Calculated properties

Formula, Space group, System, Method, Remark, Computed band gap E_g [eV]
ordered Al₀.₆Ga₀.₄As, R3m, -, HSE06, -, 1.90
ordered In₀.₇₅Ga₀.₂₅P₀.₇₅As₀.₂₅, Pmm2, lattice parameters set to In₃GaP₃Sb values, HSE06, -, 0.84
CaCu₄P₂, R-3m, +0.5% equibiaxial strain in (0001), HSE06, -, 0.00
Sr₂CoO₃, Immm, -, HSE06, doubtful, 2.32
AgMg₂GaO₄, I-42m, sheared by +3.38% between the [001] and [100] axes, r2SCAN, -, 1.37
LiOsCl₆, P-1, -, LDA, doubtful: the gap is so narrow that the bands may be crossed or inverted, 0.05
ordered Ba₀.₇₅Ca₀.₂₅, Fm-3m, -, HSE03, -, 0.00
La₃CuSnSe₇, P6₃, -2.4% equibiaxial strain in (0001), HISS, -, 2.38